Simulation summary

Formula & Symmetry & Case & Theory & Remark & Result \\
\hline
zinc-blende GaAs & F$\bar{4}$3m, #216 & Va$_{\mathrm{Ga}}$, charge -1, spin 1, about C3v symmetry & DD-PBE0 on HSE06 geometries & probably depends on the cell's size & total net spin on arsenic atoms 1.69 electrons; total net spin on gallium atoms 0.30 electrons \\
F-43m 3C-SiC with Ge impurities filling 6.25% of the Si sites (N_Ge = 3.0×10²¹ cm⁻³) & - & periodic array of neutral dopants, at the undoped r2SCAN lattice & r2SCAN & not checked against measurements & average linear lattice strain if the cell were allowed to relax 0.311 %; lattice strain Δa/a$_{0}$ normalised by the number of dopant atoms per unit volume 1.03 Å^3; theoretical bandgap shift caused solely by the dopants' lattice strain 0.006 eV \\
the gas-phase dissociative ionization e⁻ + CH2=CMeCOOMe → CH3C(CH2)C(O)OCH2⁺ + H + 2 e⁻ & - & parent molecule: methyl methacrylate & r2SCAN-D4//ωB97X-D3(BJ) & - & thermochemical threshold at 0 K 11.13 eV \\
CoCp2 adsorbed on amorphous SiO2 with 4.1 Si-CH3 per nm² & - & coverage 0.69 per nm², intact & r2SCAN+rVV10 & one small patch, and a learned potential made the glass & slab deformation energy 0.01 eV; molecular deformation energy on adsorption 0.00 eV; adsorbate-surface interaction energy E$_{int}$ at the adsorbed geometry -0.52 eV; non-local dispersion part of the adsorption energy -0.34 eV \\
Pca2₁ HfO$_{2}$ with Lu on 3.12% and Ta on 3.12% of the cation sites & - & stress-free, one quasi-random Hf30LuTaO64 cell & HSE06 & - & direction-averaged clamped-strain static permittivity 21.1; κ along the long axis a (static, fixed strain) 18.6; ε$_{22}$^S (static) 22.9; static relative permittivity ε$_{r}$ along the polar c-axis at constant strain 21.7 \\
amorphous-phase InGaZnO$_{4}$ & - & O atom (neighbours Ga at 1.82 Å (which has 4 O), Ga at 1.86 Å (4 O), In at 2.06 Å (6 O)), defect-free, quenched sample 3, 1 eV broadening, energy scale calibrated to ZnO's measured peak & r2SCAN with a full core hole & such values missed their lab check; a learned potential made the glass & O K-edge absorption onset at a cross section of 0.25 Mb 532.52 eV; center of mass of the O K-edge XAS spectrum between 528 and 548 eV 539.01 eV; O K-edge XAS peak position (1st of 2 peaks) 537.9 eV; energy of the 2nd of 2 peaks in the O K-edge XANES 545.9 eV \\
neutral Ag atom interacting with a neutral Ba atom in vacuum & - & lowest electronic state found & scalar-relativistic r2SCAN & - & energy of the highest occupied orbital at an internuclear distance of 1.4 Å -2.54 eV; energy of the highest occupied orbital at an internuclear distance of 1.5 Å -2.51 eV; energy of the highest occupied orbital at an internuclear distance of 1.6 Å -2.46 eV; energy of the highest occupied orbital at an internuclear distance of 1.8 Å -2.32 eV; energy of the highest occupied orbital at an internuclear distance of 2 Å -2.79 eV; energy of the highest occupied orbital at an internuclear distance of 2.2 Å -2.82 eV \\
short-circuited Ru(0001)/Hf$_{0.5}$Zr$_{0.5}$O$_{2}$(111)/Ru(0001) capacitor with a polar Pca2_1 film & - & 6 cation planes thick, ordered alloy, hcp Ru strained to fit the film, abrupt single-domain model, polarization counted from cubic fluorite, with 1 O added for each outermost cation at its top interface, polarized away from the top interface, planes counted from the interface that the polarization points away from & r2SCAN+rVV10 & not checked against measurements & local cation–anion polar displacement normal to the interface at cation plane 1 0.22 angstrom; local cation–anion polar displacement normal to the interface at cation plane 2 0.12 angstrom; local cation–anion polar displacement normal to the interface at cation plane 3 0.14 angstrom; local cation–anion polar displacement normal to the interface at cation plane 4 0.14 angstrom; local cation–anion polar displacement normal to the interface at cation plane 5 0.14 angstrom; local cation–anion polar displacement normal to the interface at cation plane 6 0.18 angstrom \\
4H-SiC & P63mc & P on Si's site, 4H polytype, quasi-cubic (k) Si site, charge +1, no free-carrier scattering, 1e20 defects/cm³, averaged over directions & HSE06 (partly with r2SCAN force constants) + T-matrix and Boltzmann transport & the same calculation in r2SCAN missed its lab check on dopants that give free carriers & phonon thermal conductivity at 300 K with the defect's mass mismatch but unchanged force constants 466 W/(m·K) \\
amorphous In-Ga-Zn oxide (In:Ga:Zn = 1:3:6) & - & Ga atom (neighbours O at 1.81, 1.84, 1.87 and 1.88 Å; nearest metal Zn at 2.89 Å; 2.83 Å from the defect) at interstitial H (charge 0; as H on metal; nearest metals Zn at 1.7 Å, Zn at 1.7 Å, Ga at 2.8 Å, Zn at 2.8 Å and Zn at 3.1 Å) & r2SCAN & a learned potential made the glass; the structure isn't a minimum in HSE06; this method's Ga and In couplings were 30 to 70% too small in two measured radicals; the isotropic part lacks core polarization; this form is never the stable one in HSE06 & A$_{iso}$(⁶⁹Ga) -31.5 MHz; ⁶⁹Ga hyperfine tensor eigenvalue closest to zero -31.0 MHz; intermediate-magnitude principal component of the gallium-69 hyperfine interaction -31.5 MHz; principal ⁶⁹Ga hyperfine coupling constant of largest magnitude -32.2 MHz \\
the gas-phase dissociative electron attachment e⁻ + TaH2F3 → TaH2F2⁻ + F & - & - & CCSD(T)//ωB97X-D3(BJ) & not checked against measurements; a ground state's spin is unsure & thermochemical threshold at 0 K 4.97 eV \\
HfSiO4 & I41/amd & interstitial C, with the pure elements as reservoirs & rev-vdW-DF2 with HSE06 band edges & a lower state may be missing; not checked against measurements & formation energy ΔE$_{f}$ with the Fermi level at the center of the bandgap 6.91 eV; preferred defect charge q with the electron chemical potential at mid-gap 0.00 e \\
amorphous In-Ga-Zn-O (In:Ga:Zn = 1:1:2) & - & O atom (bonded to 1 Ga and 3 Zn; 3.40 Å from the defect) at an O vacancy holding one H (charge +1; as H on metal; the missing O was bonded to 1 In and 2 Zn; nearest metals Zn at 1.8 Å, Zn at 1.9 Å, In at 2.8 Å, Zn at 2.8 Å and Zn at 3.3 Å) & HSE06 on r2SCAN geometries & such values missed their lab check; a learned potential made the glass; the sign means little, as η is near 1 & ¹⁷O quadrupole coupling constant (C_Q) -3.04 MHz \\
amorphous Ga-Zn oxide (Ga:Zn = 2:1) & - & Zn atom (bonded to 4 O at 1.91 to 2.02 Å), defect-free, quenched sample 2 & r2SCAN with semicore states & such values missed their lab check; a learned potential made the glass & C_Q (e²qQ/h) of ⁶⁷Zn 21.5 MHz \\
one He atom on free-standing monolayer 1H-WS2 with one S vacancy in the upper face & - & - & RPBE-D3(0) on r2SCAN+rVV10 geometries & r2SCAN+rVV10 missed its lab check on the few such cases measured & adsorption energy (in its physisorption well on the upper side, negative if bound) -0.043 eV \\
bare Cu(111) & - & Cl atom (bonded to 3 Cu of the surface) of the adsorbed product of the step MoOCl4 → MoOCl3* + Cl*, coverage 1.14 per nm² & r2SCAN+rVV10 & may be in another magnetic state; the product may have lower forms & smallest r(Cl–Cu) to a substrate atom 2.32 angstrom; largest Cl(adsorbate)–Cu(surface) bond distance 2.41 angstrom; height along the surface normal, measured from the adsorbate-free slab's topmost heavy atom 1.9 angstrom \\
dissociative ionization of gaseous B(CF$_{3}$) to B + CF$_{3}$⁺ + 2 e⁻ by electron impact & - & - & CCSD(T)//ωB97X-D3(BJ) & not checked against measurements & thermochemical threshold at 0 K 12.41 eV \\
gas-phase Si$_{2}$H$_{6}$ activation by Ir(acac)(CO)$_{2}$ via oxidative addition to form Ir(SiH$_{3}$)$_{2}$(acac)(CO)$_{2}$ & - & acac: acetylacetonate & ωB97X-D3(BJ) & - & d(Si–Si) of the cleaved bond in the product 3.14 angstrom; residual Mayer bond order of the cleaved Si-Si bond in the product 0.13; Ir-Si distance (shorter new bond in the product) 2.36 Å; Ir-Si Mayer bond order (shorter new bond in the product) 0.88; Ir-Si distance (longer new bond in the product) 2.40 Å; Ir-Si Mayer bond order (longer new bond in the product) 0.82 \\
the aqueous cleavage of the Si-O bond of Si-OH at a corner of the cube Si8O12, whose other corners bear H (a cluster model of SiO2) by HF & - & 3 further explicit waters, etchant at 1 mol/L, associative path & ωB97M-V/SMD//B3LYP-D4 & this method missed its lab check & ΔG$_{RC}$ relative to isolated reactants (T = 25 °C) 22.8 kJ/mol; free energy of the adduct intermediate relative to the isolated reactants at 25 °C 2.7 kJ/mol; ΔG of TS2 vs. separated reactants (Si–O cleavage, 25 °C) 45.0 kJ/mol; Gibbs free energy of the product complex relative to the separated reactants at 25 °C 17.2 kJ/mol \\
transition state for the gas-phase silylation reaction SiH$_{2}$I$_{2}$ + Si$_{2}$H$_{6}$ → SiH$_{3}$SiH$_{2}$I + SiH$_{3}$I & - & singlet path & ωB97X-D3(BJ) & - & Si···I separation in the nascent bond 2.91 angstrom; Mayer bond order (MBO) of the Si–I bond being formed 0.42 \\
c-CH$_{2}$CH$_{2}$CH$_{2}$CH$_{2}$CHCH/Pt(111) & - & - & detailed balance with unit sticking on rev-vdW-DF2 & this method missed its lab check on binding energies & log10 k$_{des}$ (s⁻¹) at 200 °C 2.0; log10 k$_{des}$ (s⁻¹) at 300 °C 4.6; log10 k$_{des}$ (s⁻¹) at 400 °C 6.4 \\
gaseous Ga(NCO)2 & - & name: bis(isocyanato)gallium & ωB97M-V//ωB97X-D3(BJ) & - & Ga 4s weight in the excess-electron MO of the relaxed anion 48 %; Ga 4p weight in the excess-electron MO of the relaxed anion 17 %; N 2p weight in the excess-electron MO of the relaxed anion 16 %; O 2p weight in the excess-electron MO of the relaxed anion 8 %; r$_{rms}$ of the extra electron's orbital in the relaxed anion 2.1 angstrom \\
HfSi$_{2}$ & Cmcm, #63 & C$_{\mathrm{Si}}$, the 4c Si site whose nearest neighbor is Si at 2.58 Å & PBEsol & not checked against measurements & formation energy relative to the most stable C site in the extreme Hf-rich limit, where a native defect has zero formation energy 1.30 eV; formation energy relative to the most stable C site in the extreme Si-rich limit, where a native defect has zero formation energy 2.24 eV; E$_{f}$ − E$_{f}$,min for C sites at mid-range chemical potentials 1.30 eV \\
the Σ3 (111)[1-10] symmetric tilt grain boundary in rock-salt TaC & - & - & r2SCAN & - & site-to-nucleus distance of the largest interstitial site 1.94 angstrom \\
gas-phase dissociative electron attachment e⁻ + YH(vinyl)2 → YH(vinyl) + C2H3⁻ & - & - & CCSD(T)//ωB97X-D3(BJ) & not checked against measurements & thermochemical threshold at 0 K 2.91 eV \\
amorphous In-Ga-Zn-O (In:Ga:Zn = 3:1:2) & - & In atom (bonded to 5 O; 3.09 Å from the defect) at interstitial H (charge -1; as H on metal; nearest metals In at 1.7 Å, In at 3.1 Å, In at 3.3 Å, Ga at 3.6 Å and Zn at 3.7 Å) & r2SCAN & such values missed their lab check, which had only other elements; a learned potential made the glass; usually not the lowest form at this charge & C_Q(¹¹⁵In) -226 MHz; η (EFG) 0.21 \\
the gas-phase dissociative electron attachment e⁻ + MeN=CH2 → CH3NCH + H⁻ & - & parent molecule: N-methylmethanimine & CCSD(T)//ωB97X-D3(BJ) & not checked against measurements & thermochemical threshold at 0 K 3.39 eV \\
beta-Ga2O3 & C2/m & vacancy of Ga, charge -3, on the Ga site with 4 O at 1.84 to 1.87 Å, atom: Ga with 6 O at 1.94 to 2.01 Å, part of the defect & r2SCAN ΔSCF & such values missed their lab check, which had only other elements & Ga 2p binding energy minus its site-averaged value in the defect-free lattice -1.84 eV; initial-state contribution to the Ga 2p core-level shift relative to the average over Ga sites in the perfect crystal -1.88 eV; screening contribution to the Ga 2p binding-energy shift vs. the gallium site average in the pristine crystal 0.04 eV \\
hydroxylated wurtzite ZnO(0001) (5.6 bridging OH/nm²) with 1.8 OH/nm² exchanged for Br & - & 1.08 nm² cell & HSE06//r2SCAN+rVV10 & a rebuilt layer, which a real surface needn't reach; the polar slab has an unscreened field & highest occupied state of the slab's upper half relative to the vacuum level -6.55 eV; lowest unoccupied state in the upper half of the slab, referenced to the vacuum level -3.61 eV \\
a-SiCN:H with 39 at.% H (modeled as Si$_{36}$N$_{22}$C$_{28}$H$_{54}$) & - & reaction Si-H + CH3OH → Si-OCH3 + H2 of one molecule with one Si-H bond, at one 1.49 Å bond picked as typical, with the attacked Si bonded to 2 H and 2 C, and the leaving H to 1 Si & r2SCAN on r2SCAN+rVV10 geometries & not checked against measurements; the glass is a bond-switching model & energy of the molecular precursor state relative to the gas-phase molecule plus the empty glass -0.22 eV \\
the reaction Mo(CH3C(CH2)(CH3)N)((CH3)3CN)* → Mo((CH3)3CN)* + CH3C(CH2)(CH3)N* on Si-terminated Mo3Si(110) & - & - & RPBE//rev-vdW-DF2 & - & intrinsic activation energy of the surface step, from the adsorbed reactant 0.92 eV \\
amorphous SiBCN (hydrogen content 8 at.%, cell composition Si$_{28}$B$_{24}$N$_{54}$C$_{8}$H$_{10}$) & - & one Ar atom, at one cell's bottleneck, in a ring of 8 Si, 3 B and 11 N atoms, centred 1.98 Å from the nearest atom of the undisturbed glass, closest contact Ar to H 2.27 Å & rev-vdW-DF2 on r2SCAN+rVV10 geometries & not checked against measurements; the glass is a bond-switching model; counted from a lower form of the glass & energy barrier for diffusion along the easiest path through the glass (highest point minus lowest-energy site) 1.90 eV \\